Simulation summary

Crystal & Space group & Theory & D(E) averaged from about 0.4 eV below to about 0.4 eV above E$_{F}$ [states/eV per atom] \\
\hline
Sr$_{2}$Pd$_{3}$ZnSi$_{4}$ & P$\bar{4}$m2 & HSE06 hybrid DFT & 0.327 \\